According to SCAN+rVV10, Lu2AgLiTe4 (#10) has an atomic volume of 27.2 A^3/atom.
According to r2SCAN, Cu3Ta4 (#191) has an atomic volume of 15.1 A^3/atom.